DFT results

With DFT (r2SCAN), we obtain for a film of a-Sc0.9Nd0.1O1.5 on GaN (remark: a learned potential made the glass) a density of the insulating layer of 4.100 g/cm^3 and an electronic dielectric constant of the gate insulator of 4.208.
Calculations on amorphous Ti0.7Al0.3O1.35N0.34 on Si with DFT (r2SCAN) (remark: a learned potential made the glass; this method failed its lab check) yield a density of the insulating layer of 3.462 g/cm^3 and an electronic dielectric constant of the gate insulator of 5.023.
With DFT (r2SCAN), we obtain for a film of a-Al0.9Y0.1O1.5 on 4H-SiC (remark: a learned potential made the glass) a density of the insulating layer of 3.251 g/cm^3 and an electronic dielectric constant of the gate insulator of 2.806.
Calculations on amorphous Al0.8Y0.2O1.29N0.14 on AlGaAs2 with DFT (r2SCAN) (remark: a learned potential made the glass; this method failed its lab check) yield a density of the insulating layer of 3.499 g/cm^3 and an electronic dielectric constant of the gate insulator of 3.098.
With DFT (r2SCAN), we obtain for a film of a-Al0.8Si0.2O1.6 on InGaAs2 (remark: a learned potential made the glass; this method failed its lab check) a density of the insulating layer of 2.727 g/cm^3 and an electronic dielectric constant of the gate insulator of 2.516.
Calculations on a film of a-Ti0.8Al0.2O1.9 on GaN with DFT (r2SCAN) (remark: a learned potential made the glass) yield a density of the insulating layer of 3.165 g/cm^3 and an electronic dielectric constant of the gate insulator of 4.156.
With DFT (r2SCAN), we obtain for a film of a-Sc0.7Si0.3O1.65 on Si (remark: a learned potential made the glass; this method failed its lab check) a density of the insulating layer of 3.206 g/cm^3 and an electronic dielectric constant of the gate insulator of 3.405.
With DFT (r2SCAN), we obtain for amorphous Al0.7Si0.3O1.65 on InAlAs2 (remark: a learned potential made the glass; this method failed its lab check) a density of the insulating layer of 2.523 g/cm^3 and an electronic dielectric constant of the gate insulator of 2.377.
With DFT (r2SCAN), we obtain for a film of a-Al0.7Si0.3O1.2N0.3 on 4H-SiC (remark: a learned potential made the glass) a density of the insulating layer of 2.695 g/cm^3 and an electronic dielectric constant of the gate insulator of 2.731.
Calculations on amorphous Sr0.8Ge0.2O1.2 on 4H-SiC with DFT (r2SCAN) (remark: a learned potential made the glass) yield a density of the insulating layer of 4.337 g/cm^3 and an electronic dielectric constant of the gate insulator of 3.084.
With DFT (r2SCAN), we obtain for a film of a-Ti0.8Hf0.2O2 on GaN (remark: a learned potential made the glass) a density of the insulating layer of 4.379 g/cm^3 and an electronic dielectric constant of the gate insulator of 4.513.
With DFT (r2SCAN), we obtain for amorphous Ti0.8Sr0.2O1.8 on 4H-SiC (remark: a learned potential made the glass) a density of the insulating layer of 3.453 g/cm^3 and an electronic dielectric constant of the gate insulator of 4.071.
Calculations on amorphous Ti0.7Hf0.3O1.71N0.19 on 4H-SiC with DFT (r2SCAN) (remark: a learned potential made the glass) yield a density of the insulating layer of 5.169 g/cm^3 and an electronic dielectric constant of the gate insulator of 4.882.
With DFT (r2SCAN), we obtain for amorphous Al1O1.29N0.14 on monolayer MoTe2 (remark: a learned potential made the glass; this method failed its lab check) a density of the insulating layer of 3.122 g/cm^3 and an electronic dielectric constant of the gate insulator of 2.936.
Calculations on a film of a-Al0.8Ca0.2O1.4 on 4H-SiC with DFT (r2SCAN) (remark: a learned potential made the glass) yield a density of the insulating layer of 2.839 g/cm^3 and an electronic dielectric constant of the gate insulator of 2.676.
Calculations on amorphous Al2Ba2O5 on monolayer MoS2 with DFT (r2SCAN) (remark: a learned potential made the glass; this method failed its lab check) yield a density of the insulating layer of 4.263 g/cm^3 and an electronic dielectric constant of the gate insulator of 2.956.
With DFT (r2SCAN), we obtain for a film of a-Al0.8Ta0.2O1.7 on Ga2AsP (remark: a learned potential made the glass; this method failed its lab check) a density of the insulating layer of 4.182 g/cm^3 and an electronic dielectric constant of the gate insulator of 2.951.
With DFT (r2SCAN), we obtain for amorphous Al1O1.29N0.14 on monolayer WSe2 (remark: a learned potential made the glass; this method failed its lab check) a density of the insulating layer of 3.122 g/cm^3 and an electronic dielectric constant of the gate insulator of 2.936.
With DFT (r2SCAN), we obtain for a film of a-TiO2 on SiGe3 (remark: a learned potential made the glass; this method failed its lab check) a density of the insulating layer of 3.211 g/cm^3 and an electronic dielectric constant of the gate insulator of 4.547.
With DFT (r2SCAN), we obtain for a film of a-Nb0.7Ga0.3O2.2 on Si (remark: a learned potential made the glass; this method failed its lab check) a density of the insulating layer of 4.046 g/cm^3 and an electronic dielectric constant of the gate insulator of 3.763.
With DFT (r2SCAN), we obtain for a film of a-Ti0.8Zr0.2O2 on GaN (remark: a learned potential made the glass) a density of the insulating layer of 3.674 g/cm^3 and an electronic dielectric constant of the gate insulator of 4.590.
With DFT (r2SCAN), we obtain for a film of a-AlO1.09N0.27 on ML WS2 (remark: a learned potential made the glass; this method failed its lab check) a density of the insulating layer of 2.942 g/cm^3 and an electronic dielectric constant of the gate insulator of 2.980.
With DFT (r2SCAN), we obtain for amorphous Nb0.9Zr0.1O2.45 on monolayer WS2 (remark: a learned potential made the glass; this method failed its lab check) a density of the insulating layer of 4.006 g/cm^3 and an electronic dielectric constant of the gate insulator of 4.202.
With DFT (r2SCAN), we obtain for a film of a-Al0.8Si0.2O1.6 on Si3Ge (remark: a learned potential made the glass; this method failed its lab check) a density of the insulating layer of 2.727 g/cm^3 and an electronic dielectric constant of the gate insulator of 2.516.
Calculations on a film of a-Ti0.8Hf0.2O2 on ML MoS2 with DFT (r2SCAN) (remark: a learned potential made the glass; this method failed its lab check) yield a density of the insulating layer of 4.379 g/cm^3 and an electronic dielectric constant of the gate insulator of 4.513.
With DFT (r2SCAN), we obtain for a film of a-Al2O3 on InAlAs2 (remark: a learned potential made the glass; this method failed its lab check) a density of the insulating layer of 3.015 g/cm^3 and an electronic dielectric constant of the gate insulator of 2.713.
Calculations on amorphous Ti0.7Ga0.3O1.85 on Ge with DFT (r2SCAN) (remark: a learned potential made the glass; this method failed its lab check) yield a density of the insulating layer of 3.751 g/cm^3 and an electronic dielectric constant of the gate insulator of 4.312.
Calculations on amorphous Al0.9B0.1O1.5 on GaN with DFT (r2SCAN) (remark: a learned potential made the glass) yield a density of the insulating layer of 2.873 g/cm^3 and an electronic dielectric constant of the gate insulator of 2.635.
Calculations on a film of a-Ba0.7Sc0.3O1.15 on GaAs with DFT (r2SCAN) (remark: a learned potential made the glass; this method failed its lab check) yield a density of the insulating layer of 4.740 g/cm^3 and an electronic dielectric constant of the gate insulator of 3.518.
Calculations on a film of a-Sc0.8B0.2O1.5 on 4H-SiC with DFT (r2SCAN) (remark: a learned potential made the glass) yield a density of the insulating layer of 3.402 g/cm^3 and an electronic dielectric constant of the gate insulator of 3.839.
With DFT (r2SCAN), we obtain for amorphous Al0.7Hf0.3O1N0.43 on 4H-SiC (remark: a learned potential made the glass) a density of the insulating layer of 5.503 g/cm^3 and an electronic dielectric constant of the gate insulator of 3.869.
With DFT (r2SCAN), we obtain for amorphous Ti0.8B0.2O1.63N0.18 on SiGe (remark: a learned potential made the glass; this method failed its lab check) a density of the insulating layer of 2.950 g/cm^3 and an electronic dielectric constant of the gate insulator of 4.267.